r²SCAN shifted to the HSE06 gap gives NaCoNp2O8 (Cmmm) a refractive index at long wavelengths of 2.31, an electronic permittivity of 5.35, a refractive index at 589 nm of 2.47, a birefringence at long wavelengths of 0.027, a birefringence at 589 nm of 0.102 and an onset of direct absorption at 1 per μm of 2.54 eV. r²SCAN shifted to the HSE06 gap+SOC gives tetragonal CsKPbCl<sub>4</sub> (No. 107) a refractive index at long wavelengths of 1.80, an electronic permittivity of 3.23, a refractive index at 589 nm of 1.90, a birefringence at long wavelengths of 0.052, a birefringence at 589 nm of 0.121 and an onset of direct absorption at 1 per μm of 2.55 eV. r²SCAN shifted to the HSE06 gap gives trigonal CsPaV<sub>2</sub>O<sub>8</sub> (No. 164) a refractive index at long wavelengths of 1.84, an electronic permittivity of 3.39, a refractive index at 589 nm of 1.89, a birefringence at long wavelengths of 0.061, a birefringence at 589 nm of 0.059 and a Abbe number of 23. r²SCAN+rVV10 shifted to the HSE06 gap predicts that CsErTa6Br18 (P-31c) has a refractive index at long wavelengths of 2.48, an electronic permittivity of 6.13, a refractive index at 589 nm of 2.54, a birefringence at long wavelengths of 0.031, a birefringence at 589 nm of 0.878 and an onset of direct absorption at 1 per μm of 1.80 eV. r²SCAN+rVV10 shifted to the HSE06 gap predicts that monoclinic C<sub>13</sub>H<sub>13</sub>NO<sub>2</sub> (No. 9) has a refractive index at long wavelengths of 1.75, an electronic permittivity of 3.06, a refractive index at 589 nm of 1.78, a birefringence at long wavelengths of 0.195, a birefringence at 589 nm of 0.222 and a Abbe number of 29. r²SCAN+rVV10 shifted to the HSE06 gap gives K3CrS3 (C2/m) a refractive index at long wavelengths of 2.27, an electronic permittivity of 5.14, a refractive index at 589 nm of 1.84, a birefringence at long wavelengths of 0.653, a birefringence at 589 nm of 0.179 and an onset of direct absorption at 1 per μm of 1.20 eV. r²SCAN+rVV10 shifted to the HSE06 gap gives monoclinic K<sub>6</sub>BrCl<sub>5</sub> (No. 12) a refractive index at long wavelengths of 1.56, an electronic permittivity of 2.43, a refractive index at 589 nm of 1.57, a birefringence at long wavelengths of 0.000, a birefringence at 589 nm of 0.000 and a Abbe number of 48. r²SCAN shifted to the HSE06 gap predicts that CdSiAsP (I212121) has a refractive index at long wavelengths of 3.14, an electronic permittivity of 9.87, a refractive index at 589 nm of 3.63, a birefringence at long wavelengths of 0.031, a birefringence at 589 nm of 0.039 and an onset of direct absorption at 1 per μm of 2.36 eV. r²SCAN shifted to the HSE06 gap gives orthorhombic AgInSnS<sub>4</sub> (No. 74) a refractive index at long wavelengths of 2.67, an electronic permittivity of 7.11, a refractive index at 589 nm of 2.92, a birefringence at long wavelengths of 0.016, a birefringence at 589 nm of 0.029 and an onset of direct absorption at 1 per μm of 1.67 eV. r²SCAN+U shifted to the HSE06 gap predicts that monoclinic KLiMn<sub>2</sub>Si<sub>4</sub>O<sub>12</sub> (No. 12) has a refractive index at long wavelengths of 1.69, an electronic permittivity of 2.85, a refractive index at 589 nm of 1.71, a birefringence at long wavelengths of 0.132, a birefringence at 589 nm of 0.148 and a Abbe number of 43. In experiments on it, the refractive index is 1.785 (norrishite 1M, single crystal, at 589 nm, greatest principal value). r²SCAN shifted to the HSE06 gap predicts that orthorhombic CsHSi<sub>2</sub>O<sub>5</sub> (No. 62) has a refractive index at long wavelengths of 1.53, an electronic permittivity of 2.34, a refractive index at 589 nm of 1.54, a birefringence at long wavelengths of 0.027, a birefringence at 589 nm of 0.028 and a Abbe number of 77. r²SCAN+rVV10 shifted to the HSE06 gap gives RbBiSnBr6 (P312) a refractive index at long wavelengths of 2.04, an electronic permittivity of 4.18, a refractive index at 589 nm of 2.15, a birefringence at long wavelengths of 0.019, a birefringence at 589 nm of 0.026 and a Abbe number of 13. r²SCAN shifted to the HSE06 gap gives trigonal Na<sub>2</sub>IrCuH<sub>6</sub> (No. 164) a refractive index at long wavelengths of 1.95, an electronic permittivity of 3.81, a refractive index at 589 nm of 2.03, a birefringence at long wavelengths of 0.318, a birefringence at 589 nm of 0.396 and an onset of direct absorption at 1 per μm of 2.90 eV. r²SCAN shifted to the HSE06 gap predicts that monoclinic Ca(NH<sub>2</sub>)<sub>2</sub> (No. 14) has a refractive index at long wavelengths of 1.66, an electronic permittivity of 2.75, a refractive index at 589 nm of 1.68, a birefringence at long wavelengths of 0.023, a birefringence at 589 nm of 0.025 and a Abbe number of 42. r²SCAN shifted to the HSE06 gap predicts that orthorhombic KTl<sub>2</sub>AgF<sub>8</sub> (No. 47) has a refractive index at long wavelengths of 1.70, an electronic permittivity of 2.89, a refractive index at 589 nm of 1.77, a birefringence at long wavelengths of 0.012, a birefringence at 589 nm of 0.018 and an onset of direct absorption at 1 per μm of 2.17 eV. r²SCAN shifted to the HSE06 gap predicts that Rb2Mg2TeO6 (C2/m) has a refractive index at long wavelengths of 1.70, an electronic permittivity of 2.90, a refractive index at 589 nm of 1.72, a birefringence at long wavelengths of 0.024, a birefringence at 589 nm of 0.024 and a Abbe number of 49. r²SCAN+U shifted to the HSE06 gap gives triclinic MgNi<sub>2</sub>AsO<sub>6</sub> (No. 1) a refractive index at long wavelengths of 2.25, an electronic permittivity of 5.04, a refractive index at 589 nm of 2.63, a birefringence at long wavelengths of 0.413, a birefringence at 589 nm of 0.880 and an onset of direct absorption at 1 per μm of 2.24 eV. r²SCAN shifted to the HSE06 gap predicts that monoclinic CaAu(SeO<sub>3</sub>)<sub>2</sub> (No. 15) has a refractive index at long wavelengths of 1.98, an electronic permittivity of 3.93, a refractive index at 589 nm of 2.16, a birefringence at long wavelengths of 0.310, a birefringence at 589 nm of 0.658 and an onset of direct absorption at 1 per μm of 2.36 eV. r²SCAN+U+rVV10 shifted to the HSE06 gap predicts that rhombohedral Ag<sub>2</sub>MnSnCl<sub>6</sub> (No. 148) has a refractive index at long wavelengths of 2.02, an electronic permittivity of 4.10, a refractive index at 589 nm of 2.10, a birefringence at long wavelengths of 0.009, a birefringence at 589 nm of 0.013 and a Abbe number of 19. r²SCAN+U shifted to the HSE06 gap predicts that tetragonal CsCeTa<sub>2</sub>O<sub>7</sub> (No. 123) has a refractive index at long wavelengths of 1.94, an electronic permittivity of 3.77, a refractive index at 589 nm of 1.98, a birefringence at long wavelengths of 0.055, a birefringence at 589 nm of 0.057 and a Abbe number of 35. r²SCAN+rVV10 shifted to the HSE06 gap predicts that orthorhombic Rb<sub>2</sub>ZrSeS<sub>2</sub> (No. 63) has a refractive index at long wavelengths of 2.15, an electronic permittivity of 4.63, a refractive index at 589 nm of 2.32, a birefringence at long wavelengths of 0.145, a birefringence at 589 nm of 0.283 and an onset of direct absorption at 1 per μm of 2.49 eV. r²SCAN+U shifted to the HSE06 gap gives monoclinic CaCrSi<sub>2</sub>O<sub>6</sub> (No. 15) a refractive index at long wavelengths of 1.71, an electronic permittivity of 2.93, a refractive index at 589 nm of 1.73, a birefringence at long wavelengths of 0.044, a birefringence at 589 nm of 0.048 and a Abbe number of 43. r²SCAN shifted to the HSE06 gap predicts that Li2EuGeSe2S2 (C2) has a refractive index at long wavelengths of 2.25, an electronic permittivity of 5.08, a refractive index at 589 nm of 2.50, a birefringence at long wavelengths of 0.044, a birefringence at 589 nm of 0.052 and an onset of direct absorption at 1 per μm of 2.06 eV. r²SCAN shifted to the HSE06 gap gives orthorhombic CdInCrS<sub>4</sub> (No. 74) a refractive index at long wavelengths of 2.59, an electronic permittivity of 6.72, a refractive index at 589 nm of 2.81, a birefringence at long wavelengths of 0.024, a birefringence at 589 nm of 0.028 and an onset of direct absorption at 1 per μm of 2.73 eV.